DFT results

PBEsol on HSE06 geometries gives iron substituting for aluminum (FeAl) in α-Al2O3 [R-3c, no. 167] (charge +1, spin 1, about C1 symmetry, nucleus: Al with 6 O at 1.84 to 1.99 Å, 2.81 Å from the atom with the most spin) a quadrupole coupling constant CQ(²⁷Al) of -1.97 MHz and a site spin magnetisation (Voronoi-cell integration) of 0.004 electrons.